Relaxed structures from a DFT study of the etch step (*Ge)(*GeH)2Ge(OH) + H2O(g) + H2O(g) → (*GeH)2Ge(OH)2 + *GeH + H2O(g) (H2O breaking the Ge-Ge back bond, with a second H2O as the proton's relay) on Ge(110), with one H on each top Ge atom

They can include metastable forms, forms that only their symmetry keeps from distorting, and reference structures, such as a clean host or a free molecule. Many lattices were held, and may come from another functional. Learned potentials proposed many of the starting structures, and made any amorphous part.

A slab (60 Ge, 26 H and 2 O atoms), relaxed in r2SCAN+rVV10 with the first 24 atoms held:
88
Lattice="11.9997 0 0 0 11.3135 0 0 0 27.5" pbc="T T F"
H 2 0.518 6
H 6 0.518 6
H 10 0.518 6
H 0 3.724 6
H 4 3.724 6
H 8 3.724 6
H 2 6.175 6
H 6 6.175 6
H 10 6.175 6
H 0 9.381 6
H 4 9.381 6
H 8 9.381 6
Ge 2 1.414 7.253
Ge 6 1.414 7.253
Ge 10 1.414 7.253
Ge 0 2.828 7.253
Ge 4 2.828 7.253
Ge 8 2.828 7.253
Ge 2 7.071 7.253
Ge 6 7.071 7.253
Ge 10 7.071 7.253
Ge 0 8.485 7.253
Ge 4 8.485 7.253
Ge 8 8.485 7.253
Ge 2 0.004 9.239
Ge 10.001 0.003 9.239
Ge -0.001 4.242 9.238
Ge 3.997 4.245 9.242
Ge 8.002 4.244 9.243
Ge 1.995 5.658 9.239
Ge 6 5.653 9.236
Ge 10.003 5.658 9.239
Ge 0.001 9.903 9.237
Ge 3.996 9.899 9.235
Ge 8.005 9.899 9.235
Ge 6.001 11.304 9.222
Ge 2.001 1.415 11.238
Ge 6.001 1.414 11.198
Ge 10 1.415 11.237
Ge 0.001 2.834 11.24
Ge 4.002 2.828 11.241
Ge 8 2.829 11.244
Ge 1.993 7.062 11.241
Ge 6 7.062 11.23
Ge 10.011 7.065 11.24
Ge 0.002 8.498 11.24
Ge 3.995 8.473 11.224
Ge 8.005 8.473 11.224
Ge 5.998 11.251 13.128
Ge 2.017 0.007 13.237
Ge 9.988 0.007 13.236
Ge 2.007 5.647 13.242
Ge 6.001 5.661 13.235
Ge 10.002 5.65 13.242
Ge 0.002 9.918 13.24
Ge 3.99 9.872 13.226
Ge 8.011 9.876 13.222
Ge 0.004 4.228 13.254
Ge 4.015 4.228 13.251
Ge 7.992 4.236 13.25
H 6.001 0.872 14.361
Ge 2.036 1.407 15.234
Ge 9.981 1.412 15.23
Ge 0.01 2.772 15.22
Ge 1.998 7.089 15.216
Ge 5.998 7.076 15.221
Ge 10.012 7.093 15.217
Ge 0.006 8.485 15.209
Ge 4.003 8.47 15.222
Ge 7.998 8.462 15.212
Ge 3.888 2.992 15.361
Ge 8.133 3.006 15.363
H 6.385 11.306 16.33
Ge 6.009 2.305 16.415
H 3.396 4.069 16.364
H 8.637 4.084 16.363
H 2.018 0.487 16.478
H 9.986 0.491 16.475
H 0.005 3.677 16.477
H 1.979 6.204 16.485
H 6.002 6.159 16.469
H 10.024 6.211 16.488
H 0.008 9.382 16.471
H 4.013 9.396 16.462
H 7.987 9.393 16.455
O 6.067 0.609 16.999
O 5.908 3.14 17.991
H 6.228 2.548 18.683

A slab (60 Ge, 26 H and 2 O atoms), relaxed in r2SCAN+rVV10 with the first 24 atoms held:
88
Lattice="11.9997 0 0 0 11.3135 0 0 0 27.5" pbc="T T F"
H 2 0.518 6
H 6 0.518 6
H 10 0.518 6
H 0 3.724 6
H 4 3.724 6
H 8 3.724 6
H 2 6.175 6
H 6 6.175 6
H 10 6.175 6
H 0 9.381 6
H 4 9.381 6
H 8 9.381 6
Ge 2 1.414 7.253
Ge 6 1.414 7.253
Ge 10 1.414 7.253
Ge 0 2.828 7.253
Ge 4 2.828 7.253
Ge 8 2.828 7.253
Ge 2 7.071 7.253
Ge 6 7.071 7.253
Ge 10 7.071 7.253
Ge 0 8.485 7.253
Ge 4 8.485 7.253
Ge 8 8.485 7.253
Ge 2.002 0.003 9.239
Ge 10.002 0.002 9.238
Ge 3.996 4.244 9.242
Ge 7.999 4.242 9.244
Ge 11.998 4.241 9.238
Ge 1.995 5.658 9.239
Ge 5.998 5.652 9.235
Ge 10.001 5.656 9.239
Ge 0.003 9.903 9.236
Ge 3.999 9.899 9.235
Ge 8.006 9.897 9.236
Ge 6.003 11.306 9.225
Ge 2.005 1.415 11.237
Ge 6.006 1.415 11.203
Ge 10.005 1.414 11.236
Ge 0.005 2.834 11.241
Ge 4.006 2.828 11.241
Ge 8.006 2.828 11.246
Ge 1.993 7.064 11.239
Ge 5.999 7.061 11.23
Ge 10.011 7.064 11.238
Ge 0.002 8.499 11.238
Ge 3.996 8.474 11.225
Ge 8.004 8.47 11.222
Ge 6 11.25 13.132
Ge 2.017 0.008 13.238
Ge 9.987 0.005 13.234
Ge 4.018 4.231 13.248
Ge 7.995 4.237 13.25
Ge 2.01 5.65 13.24
Ge 6.004 5.661 13.235
Ge 10.005 5.651 13.239
Ge 0.003 9.92 13.237
Ge 3.99 9.873 13.227
Ge 8.012 9.874 13.219
Ge 0.007 4.229 13.253
H 6.004 0.868 14.368
Ge 2.032 1.41 15.233
Ge 9.974 1.415 15.225
Ge 0.005 2.773 15.22
Ge 1.999 7.089 15.215
Ge 5.998 7.076 15.221
Ge 10.015 7.092 15.214
Ge 0.008 8.485 15.203
Ge 4.004 8.47 15.222
Ge 8 8.459 15.209
Ge 3.877 3 15.359
Ge 8.123 3.004 15.361
H 6.445 0.014 16.379
Ge 5.994 2.314 16.414
H 3.383 4.083 16.355
H 8.63 4.08 16.361
H 7.989 9.395 16.449
H 2.02 0.492 16.478
H 9.981 0.493 16.47
H 0 3.679 16.476
H 1.975 6.205 16.484
H 6.003 6.158 16.468
H 10.032 6.209 16.484
H 0.007 9.384 16.465
H 4.015 9.398 16.461
O 6.059 0.625 17.017
O 5.867 3.185 17.971
H 6.289 2.671 18.67
